Simulation summary

LaGa2 (P6/mmm) (r2SCAN structure) was studied in HSE06 (remark: the lattice has imaginary phonons at 295 K in one or more functionals), where its mean Fermi velocity equals 6.59 ×10⁵ m/s.

Within r²SCAN+SOC, the hafnium ruthenium silicide HfRuSi (Ima2, no. 46) (r2SCAN-optimized geometry with lattice parameters c < a < b) is found to have a mean Fermi velocity of 3.76 ×10⁵ m/s.

intermetallic Mg5Tl2 (Ibam, no. 72) (r2SCAN-optimized geometry with lattice parameters c < a < b) was studied in PBEsol, where its mean Fermi velocity equals 8.69 ×10⁵ m/s.

the strontium zinc silicide SrZnSi (P63/mmc, no. 194) (r²SCAN geometry) was studied in PBEsol, where its mean Fermi velocity equals 4.71 ×10⁵ m/s.

Within HSE06, the calcium rhodium boride CaRh3B2 (P6/mmm, no. 191) (r²SCAN geometry) is found to have a mean Fermi velocity of 7.95 ×10⁵ m/s.

Within HSE06, C14 MoBe2 (P63/mmc, no. 194) (r²SCAN geometry) is found to have a mean Fermi velocity of 4.90 ×10⁵ m/s.

filled β-Mn-type Mo3Ni2N (r²SCAN geometry) was studied in LAK, where its mean Fermi velocity equals 1.87 ×10⁵ m/s.

base-centered orthorhombic (BCO) nitinol (r²SCAN geometry, a < c < b setting) was studied in PBEsol, where its mean Fermi velocity equals 3.37 ×10⁵ m/s.

intermetallic ScCu4In (F-43m, no. 216) (r²SCAN geometry) was studied in LAK, where its mean Fermi velocity equals 4.52 ×10⁵ m/s.

Within HSE06, SnP3 (R-3m) (r2SCAN structure) is found to have a mean Fermi velocity of 8.40 ×10⁵ m/s.

intermetallic BaAu2Sn2 (P4/nmm, no. 129) (r²SCAN geometry) was studied in LAK, where its mean Fermi velocity equals 8.22 ×10⁵ m/s.

Within r²SCAN+SOC, Lu2MgGe2 (P4/mbm) (r2SCAN structure) is found to have a mean Fermi velocity of 5.60 ×10⁵ m/s.

the lanthanum platinum silicide LaPtSi2 (Cmcm, no. 63) (r2SCAN-optimized geometry with lattice parameters c < a < b) was studied in r2SCAN, where its mean Fermi velocity equals 7.31 ×10⁵ m/s.

Within r2SCAN, iridium ditelluride (IrTe2) (P-3m1, no. 164) (r²SCAN geometry) (remark: without dispersion, so weakly bound layers or chains may lie too far apart) is found to have a mean Fermi velocity of 6.45 ×10⁵ m/s.

BaZnPb (P63/mmc) (r2SCAN structure) was studied in r2SCAN, where its mean Fermi velocity equals 4.49 ×10⁵ m/s.

Within LAK, the tantalum palladium selenide Ta2PdSe6 (C2/m, no. 12) (r2SCAN-relaxed structure, b < c < a) (remark: without dispersion, so weakly bound layers or chains may lie too far apart) is found to have a mean Fermi velocity of 4.49 ×10⁵ m/s.

Within PBEsol, LiSn (P2/m) (r2SCAN structure, axes b < a < c) is found to have a mean Fermi velocity of 11.7 ×10⁵ m/s.

Within HSE06, intermetallic CaRhIn (Pnma, no. 62) (r2SCAN-relaxed structure, b < a < c) is found to have a mean Fermi velocity of 6.95 ×10⁵ m/s.

Within LAK, the titanium palladium germanide TiPdGe (Pnma, no. 62) (r2SCAN-relaxed structure, b < a < c) (remark: its Fermi surface is small, so slight doping could change this greatly) is found to have a mean Fermi velocity of 2.27 ×10⁵ m/s.

Within r2SCAN, the molybdenum nickel phosphide Mo2Ni6P3 (Pmmn, no. 59) (r²SCAN geometry, a < c < b setting) is found to have a mean Fermi velocity of 1.86 ×10⁵ m/s.

B20 rhodium silicide (P213, no. 198) (r²SCAN geometry) was studied in r2SCAN, where its mean Fermi velocity equals 3.32 ×10⁵ m/s.

Within r2SCAN, the nickel germanide Ni5Ge3 (C2/c, no. 15) (crystal structure from r²SCAN, lattice constants ordered c < b < a) is found to have a mean Fermi velocity of 3.49 ×10⁵ m/s.

intermetallic Hf5CuPb3 (P63/mcm, no. 193) (r²SCAN geometry) was studied in LAK, where its mean Fermi velocity equals 3.42 ×10⁵ m/s.

Rb3Au7 (Cmmm) (r2SCAN structure, axes a < c < b) was studied in r2SCAN, where its mean Fermi velocity equals 8.17 ×10⁵ m/s.